First-principles data

BeSiP2 [I-42d] by HSE06 with spin-orbit coupling, on the junction's k-mesh -> calculated energy gap Eg of the crystal forming the junction (spin-orbit interaction included) 1.85 eV
Ag3CuZnBeSi2Se7S [P1], donors: 10, acceptors: 10, bias: 0.3 by HSE06 with spin-orbit coupling, on the junction's k-mesh -> calculated energy gap Eg of the crystal forming the junction (spin-orbit interaction included) 2.22 eV